r²SCAN gives Pd3Bi2As2 (palladium bismuth arsenide) (P21/c) a plasma frequency of 3.52 eV, a rms Fermi velocity of 4.53 ×10⁵ m/s, a resistivity times mean free path of 19.4 ×10⁻¹⁶ Ω m², a lowest plasma frequency of 3.39 eV, a highest plasma frequency of 3.61 eV and a resistivity times mean free path along best axis of 18.5 ×10⁻¹⁶ Ω m². r²SCAN predicts that La2ZnO2 (lanthanum zinc oxide) (I4/mmm) has a plasma frequency of 3.39 eV, a rms Fermi velocity of 4.37 ×10⁵ m/s, a resistivity times mean free path of 22.4 ×10⁻¹⁶ Ω m², a lowest plasma frequency of 1.60 eV, a highest plasma frequency of 3.99 eV and a resistivity times mean free path along best axis of 16.6 ×10⁻¹⁶ Ω m². r²SCAN predicts that intermetallic TiPdAuAl (F-43m) has a plasma frequency of 4.53 eV, a rms Fermi velocity of 4.77 ×10⁵ m/s and a resistivity times mean free path of 11.8 ×10⁻¹⁶ Ω m². r²SCAN gives intermetallic YCo2Ga (R-3m) a plasma frequency of 4.50 eV, a rms Fermi velocity of 5.29 ×10⁵ m/s, a resistivity times mean free path of 15.1 ×10⁻¹⁶ Ω m², a lowest plasma frequency of 3.49 eV, a highest plasma frequency of 4.92 eV and a resistivity times mean free path along best axis of 13.1 ×10⁻¹⁶ Ω m².